Computed values

Task: estimate the rev-vdW-DF2 result for the reaction HN(CH3)2* → N(CH3)2* + H* on N-terminated ε-TaN(10-11).
Answer: N-H distance in the transition state (breaking bond) 1.40 Å, magnitude of the transition state's imaginary frequency (rigid slab) 1296 cm-1, net Bader charge on the adsorbate in the transition state -0.38 e and zero-point correction to the forward barrier -0.21 eV